Simulation summary

[PET-OMAD-S+D3(BJ) (machine-learned potential)] Zn2Cd2S3Se in Pm: formation energy = -0.7 eV/atom
[PBE+D3(BJ)] GaVO2Se2 in P-6m2: formation energy = -1.0 eV/atom